Calculated properties

Formula, Space group, System, Method, Density of states within about 0.2 eV of the Fermi level [states/eV per atom]
Ni3Sn2, R-3m, "(10-11) surface, 13.2 Å film", DFT-r2SCAN, 0.657
MgPtIn, I4mm, "(100) surface, 5.2 Å film", DFT-HSE06, 0.310
L21 Ni2CuSb, -, "(110) surface, 6.3 Å film", DFT-r2SCAN, 0.579
TiNiSi2, -, "(100) film, about 11 Å thick (on the ordered crystal's own axes), with Zr for the outermost Ti", DFT-HSE06, 0.460